RbLiOsO4 (I-4); r2SCAN; electron eff. mass (ab plane): 7.9 m_0; me*[001]: 11 m_0